Calculated properties

ordered GaP₀.₅As₀.₅ (space group P3m1, no. 156)
functional: PBE+D3
calculated energy band gap: 0.76 eV
measured: GaP0.5As0.5 (alloy, F-43m): band gap = 2.05 eV

Ca₂Rb₂Cs₃As₃ (space group Imm2, no. 44)
functional: PBEsol0
calculated energy band gap: 1.21 eV

Cd₄PbS₅ (space group C2/m, no. 12)
functional: GGA-PBEsol
calculated energy band gap: 0.51 eV

ruthenium monophosphide (space group Pnma, no. 62), (100)-oriented surface, 8.2 Å thick film
functional: r²SCAN
calculated energy band gap: 0.00 eV